4H-SiC in P63mc | GFN1-xTB (tight binding) | Voigt–Reuss–Hill shear modulus 135.0 GPa | Hill Young's modulus EH 331.8 GPa | total energy with respect to the P3m1 structure 4.48 meV/atom | Poisson's ratio (Hill) 0.229 | estimated Vickers hardness (empirical correlation) 20.39 GPa [measured: Young's modulus = 480 GPa (4H, single crystal, 298 K, p-type layer, doubly-clamped beams, resonant beam frequency), Poisson's ratio = 0.14 (4H, single crystal, 298 K), Knoop hardness = 23.9 GPa (4-layer polytype, ceramic, 300 g load, mixed 4H/6H, powder with 0.98 wt% O, 3.12 g/cm3); SiC (phase not stated): shear modulus = 181 GPa (ceramic, 99.99% pure)]